[r2SCAN+rVV10] SnHg2Cl6 [C2/c], 119Sn Mössbauer spectrum: isomer shift against CaSnO3 or SnO2 (Sn) = 3.93 mm/s, quadrupole splitting (Sn) = 0.81 mm/s, field gradient Vzz (Sn) = -9.78 ×10²¹ V/m², field gradient's asymmetry (Sn) = 0.14
[r2SCAN meta-GGA] Sn2LiNa3O6 [C2/m], 119Sn Mössbauer spectrum: isomer shift against CaSnO3 or SnO2 (Sn) = 0.24 mm/s, quadrupole splitting (Sn) = -0.31 mm/s, field gradient Vzz (Sn) = 3.66 ×10²¹ V/m², field gradient's asymmetry (Sn) = 0.17
[r2SCAN meta-GGA] SnZnAu14 [P4/mmm], 119Sn Mössbauer spectrum: isomer shift against CaSnO3 or SnO2 (Sn) = 1.93 mm/s, quadrupole splitting (Sn) = -0.07 mm/s, field gradient Vzz (Sn) = 0.82 ×10²¹ V/m², field gradient's asymmetry (Sn) = 0.00
[r2SCAN meta-GGA] SnTiNi2 [P63/mmc], 119Sn Mössbauer spectrum: isomer shift against CaSnO3 or SnO2 (Sn) = 1.45 mm/s, quadrupole splitting (Sn) = -1.82 mm/s, field gradient Vzz (Sn) = 22.0 ×10²¹ V/m², field gradient's asymmetry (Sn) = 0.00
[r2SCAN meta-GGA] Sn2Pd8Hf [C2/m], 119Sn Mössbauer spectrum: isomer shift against CaSnO3 or SnO2 (Sn) = 1.61 mm/s, quadrupole splitting (Sn) = -0.91 mm/s, field gradient Vzz (Sn) = 9.88 ×10²¹ V/m², field gradient's asymmetry (Sn) = 0.84
[r2SCAN+rVV10] SnIn4CaS8 [R3m], 119Sn Mössbauer spectrum: isomer shift against CaSnO3 or SnO2 (Sn) = 3.78 mm/s, quadrupole splitting (Sn) = 0.35 mm/s, field gradient Vzz (Sn) = -4.27 ×10²¹ V/m², field gradient's asymmetry (Sn) = 0.00
[r2SCAN meta-GGA] BaSr2Ag2Sn2 [R-3m], 119Sn Mössbauer spectrum: isomer shift against CaSnO3 or SnO2 (Sn) = 1.84 mm/s, quadrupole splitting (Sn) = -0.01 mm/s, field gradient Vzz (Sn) = 0.129 ×10²¹ V/m², field gradient's asymmetry (Sn) = 0.00
[r2SCAN meta-GGA] SnMg4La5 [P4/mmm], 119Sn Mössbauer spectrum: isomer shift against CaSnO3 or SnO2 (Sn) = 2.02 mm/s, quadrupole splitting (Sn) = 0.36 mm/s, field gradient Vzz (Sn) = -4.33 ×10²¹ V/m², field gradient's asymmetry (Sn) = 0.00
[r2SCAN meta-GGA] SnCaB [P-6m2], 119Sn Mössbauer spectrum: isomer shift against CaSnO3 or SnO2 (Sn) = 1.47 mm/s, quadrupole splitting (Sn) = 0.10 mm/s, field gradient Vzz (Sn) = -1.22 ×10²¹ V/m², field gradient's asymmetry (Sn) = 0.00
[r2SCAN meta-GGA] SnFeSbO6 [P-31c], 119Sn Mössbauer spectrum: isomer shift against CaSnO3 or SnO2 (Sn) = 0.17 mm/s, quadrupole splitting (Sn) = -0.55 mm/s, field gradient Vzz (Sn) = 6.64 ×10²¹ V/m², field gradient's asymmetry (Sn) = 0.00
[r2SCAN meta-GGA] SnGa2Ag8 [Imm2], 119Sn Mössbauer spectrum: isomer shift against CaSnO3 or SnO2 (Sn) = 2.00 mm/s, quadrupole splitting (Sn) = -0.25 mm/s, field gradient Vzz (Sn) = 2.82 ×10²¹ V/m², field gradient's asymmetry (Sn) = 0.58
[r2SCAN meta-GGA] SnInPtCa [C2/m], 119Sn Mössbauer spectrum: isomer shift against CaSnO3 or SnO2 (Sn) = 1.85 mm/s, quadrupole splitting (Sn) = -1.06 mm/s, field gradient Vzz (Sn) = 12.7 ×10²¹ V/m², field gradient's asymmetry (Sn) = 0.20
[r2SCAN meta-GGA] SnPd3Ca2 [R-3m], 119Sn Mössbauer spectrum: isomer shift against CaSnO3 or SnO2 (Sn) = 1.53 mm/s, quadrupole splitting (Sn) = 0.17 mm/s, field gradient Vzz (Sn) = -2.04 ×10²¹ V/m², field gradient's asymmetry (Sn) = 0.00
[r2SCAN meta-GGA] SnAuCu2 [Ama2], 119Sn Mössbauer spectrum: isomer shift against CaSnO3 or SnO2 (Sn) = 1.79 mm/s, quadrupole splitting (Sn) = -0.53 mm/s, field gradient Vzz (Sn) = 6.33 ×10²¹ V/m², field gradient's asymmetry (Sn) = 0.14
[r2SCAN meta-GGA] SnAl4O7 [Pmn21], 119Sn Mössbauer spectrum: isomer shift against CaSnO3 or SnO2 (Sn) = 3.43 mm/s, quadrupole splitting (Sn) = 1.60 mm/s, field gradient Vzz (Sn) = -19.3 ×10²¹ V/m², field gradient's asymmetry (Sn) = 0.01
[r2SCAN+rVV10] Sn2La6SbTe3 [C2/m], 119Sn Mössbauer spectrum: isomer shift against CaSnO3 or SnO2 (Sn) = 1.97 mm/s, quadrupole splitting (Sn) = -0.12 mm/s, field gradient Vzz (Sn) = 1.45 ×10²¹ V/m², field gradient's asymmetry (Sn) = 0.03
[r2SCAN meta-GGA] Sn6AuPd8 [R-3], 119Sn Mössbauer spectrum: isomer shift against CaSnO3 or SnO2 (Sn) = 1.84 mm/s, quadrupole splitting (Sn) = 0.35 mm/s, field gradient Vzz (Sn) = -4.10 ×10²¹ V/m², field gradient's asymmetry (Sn) = 0.33
[r2SCAN meta-GGA] SnIn2Pd2RhY3 [Amm2], 119Sn Mössbauer spectrum: isomer shift against CaSnO3 or SnO2 (Sn) = 1.69 mm/s, quadrupole splitting (Sn) = 0.43 mm/s, field gradient Vzz (Sn) = -5.05 ×10²¹ V/m², field gradient's asymmetry (Sn) = 0.37
[r2SCAN meta-GGA] SnZnAg6 [P-1], 119Sn Mössbauer spectrum: isomer shift against CaSnO3 or SnO2 (Sn) = 2.12 mm/s, quadrupole splitting (Sn) = -0.79 mm/s, field gradient Vzz (Sn) = 9.54 ×10²¹ V/m², field gradient's asymmetry (Sn) = 0.04
[r2SCAN meta-GGA] Sn2InSc2 [P4/mbm], 119Sn Mössbauer spectrum: isomer shift against CaSnO3 or SnO2 (Sn) = 1.92 mm/s, quadrupole splitting (Sn) = 1.39 mm/s, field gradient Vzz (Sn) = -16.7 ×10²¹ V/m², field gradient's asymmetry (Sn) = 0.10
[r2SCAN meta-GGA] Y2Ni2Sn [Immm], 119Sn Mössbauer spectrum: isomer shift against CaSnO3 or SnO2 (Sn) = 1.55 mm/s, quadrupole splitting (Sn) = -0.19 mm/s, field gradient Vzz (Sn) = 2.19 ×10²¹ V/m², field gradient's asymmetry (Sn) = 0.61
[r2SCAN meta-GGA] SnRb [I41/acd], 119Sn Mössbauer spectrum: isomer shift against CaSnO3 or SnO2 (Sn) = 2.29 mm/s, quadrupole splitting (Sn) = 0.43 mm/s, field gradient Vzz (Sn) = -4.77 ×10²¹ V/m², field gradient's asymmetry (Sn) = 0.73
[r2SCAN+rVV10] Sn2GeI6 [P-31m], 119Sn Mössbauer spectrum: isomer shift against CaSnO3 or SnO2 (Sn) = 4.05 mm/s, quadrupole splitting (Sn) = -0.08 mm/s, field gradient Vzz (Sn) = 0.98 ×10²¹ V/m², field gradient's asymmetry (Sn) = 0.00
[r2SCAN meta-GGA] SnPd2Mg8 [C2/m], 119Sn Mössbauer spectrum: isomer shift against CaSnO3 or SnO2 (Sn) = 2.10 mm/s, quadrupole splitting (Sn) = -0.62 mm/s, field gradient Vzz (Sn) = 7.49 ×10²¹ V/m², field gradient's asymmetry (Sn) = 0.05